Simulation summary

product adduct in the gas-phase ligand-exchange reaction of Rh(CH₂CHCH₂)₃ with SiH₂Cl₂ to give Rh(CH₂CHCH₂)₂Cl and SiH₂ClCH₂CHCH₂, spin-zero state
functional: ωB97X-D3(BJ)
entropy at 298 K and 1 bar relative to the separated reactants: -181.3 J/(mol K)
total Hirshfeld charge on the first reactant's atoms: 0.33 e

hexagonal wurtzite AlN(0001) slab between the N-terminated (111) surfaces of two HfN electrodes shorted together, MFM stack with abrupt interfaces, single-domain FE of 8 cation layers, rock-salt-phase HfN strained to the FE lattice
functional: r²SCAN+rVV10
remark: not checked against measurements
out-of-plane zero-field polarization of the structure in the film's middle (counted from the layered hexagonal structure): 139.4 μC/cm²
electric displacement field in the film's middle: 143.3 μC/cm²
out-of-plane strain in the film's middle (relative to the bulk at the same in-plane lattice): 0.4 %
mean out-of-plane polar cation-anion offset in the bulk: 0.59 Å

gaseous TaCl5(py), name: pentachloro(pyridine)tantalum
functional: ωB97X-D3(BJ)
Hirshfeld charge on the Ta atom: 0.56 e
least positive Hirshfeld charge on one Cl atom: -0.18 e
most positive Hirshfeld charge on one Cl atom: -0.11 e
Hirshfeld charge on the pyridine ligand: 0.26 e

amorphous Al₂O₃ surface with an OH density of 7.2 nm⁻², reaction [C4H10O3Si]H* + MoO2Cl2 → [C4H10O3Si]MoO2Cl* + HCl at a full inhibitor layer of butyltrihydroxysilane (bound by Si(nBu)(OH)3 + OH* → SiC4H11O3* + H2O; 3.6 per nm²), 1.11 nm² periodic slab model
functional: rev-vdW-DF2//r²SCAN+rVV10
remark: not checked against measurements; one patch of a glass that a learned potential made; the slab has a lower form
reaction energy (from the separated reactants to the separated products): 0.06 eV

Al/Rh-terminated RhAl(110) with one Al atom 4.3 Å below the surface replaced by Sb
functional: r²SCAN+rVV10 on rescaled rev-vdW-DF2 geometries
remark: the same calculation in rev-vdW-DF2 missed its lab check on pure metals
substitution energy (Sb taken from gaseous SbH3 minus 3/2 H2, Al returned to solid Al): 1.56 eV

oxygen at the coherent interface between Ir(111) and Ru(0001), one solute per 0.77 nm² of interface, lattice-matched at 1:1 surface cells with a 0° twist, mismatch strain of 0.5% and 0.5% taken up by Ru
functional: DFT (r2SCAN)
remark: this method missed its lab check; an idealized interface, with no sites tried inside the Ru; the conductor would break within itself first
Rice-Wang change in the work of separation per solute atom (negative if embrittling) (solute on the Ir fracture surface): -3.03 eV
change in the work of separation per area (solute on the Ir fracture surface): -0.63 J/m²

zinc-blende gallium monophosphide, Ti dopant on a Ga site, defect charge +1, concentration 1e20 cm⁻³, carrier-phonon scattering not included
functional: PBEsol (partly with r²SCAN force constants) + T-matrix and Boltzmann transport
remark: the same calculation in r2SCAN missed its lab check on dopants that give free carriers; the defect's scattering is probably a little low; from a small supercell, whose images affect the defect strongly
mean phonon-defect scattering rate (0.5 THz): 0.035 ns⁻¹
mean phonon-defect scattering rate (1 THz): 0.68 ns⁻¹
mean phonon-defect scattering rate (1.5 THz): 4.8 ns⁻¹
mean phonon-defect scattering rate (2 THz): 23 ns⁻¹
mean phonon-defect scattering rate (3 THz): 54 ns⁻¹

F-adsorbed Ru(0001) (θ = 15.9 F/nm², initially adsorbate-free surface), in-plane supercell area: 0.76 nm2
functional: r²SCAN+rVV10
mean Bader charge (added F bonded to 3 Ru, in an fcc hollow): -0.60 e
mean F-Ru bond length (added F bonded to 3 Ru, in an fcc hollow): 2.189 Å

gaseous AlC6H13O3, the monomer of Al2(C4H7O3)2(Me)4 (C4H7O3 has SMILES COC(=O)C(C)[O-]), from the crystal with space group P21/c, 2 formula units per primitive cell, hypothetical packing copied from the Ga analogue
functional: rev-vdW-DF2
dipole moment: 5.69 D
lowest harmonic wavenumber: 31 cm-1

amorphous In-Ga-O with In:Ga = 1:1, O atom (bonded to 2 In and 1 Ga; 3.82 Å from the defect) at interstitial H (charge -1; as a hydroxyl; nearest metals Ga at 2.5 Å, Ga at 2.5 Å, Ga at 2.5 Å, In at 2.5 Å and Ga at 3.1 Å)
functional: DFT (r2SCAN)
remark: not checked against measurements; a learned potential made the glass; metals trap two of the electrons, and in HSE06 such forms are almost never as stable as charge +1; includes a lasting rearrangement of the glass; without the cell's charged background, about 0.2 eV higher per unit of positive charge; with the core hole its sign may differ
initial-state O 1s binding-energy shift (relative to its element's mean in the defect-free film): -0.63 eV
initial-state O 1s binding-energy shift (relative to the same atom without the defect): -0.08 eV

gas-phase dissociation AlMe2(OSiMe3) → AlMe(OSiMe3) + CH3
functional: ωB97M-V//ωB97X-D3(BJ)
remark: not checked against measurements
bond dissociation energy at 0 K: 3.64 eV

the aqueous cleavage of the Si-O bond of SiF3-OB(OH)3⁻ (a cluster model of borosilicate glass) by OH⁻, 3 further explicit waters, etchant at 1 mol/L, associative path
functional: PBE0-D3(BJ)/SMD//B3LYP-D4
remark: this method missed its lab check; the change with temperature is unreliable; continuum solvation is poor at so high a charge
log10 of the Eyring rate per bond in s⁻¹ (80 °C, 1 mol/L of etchant): 3.7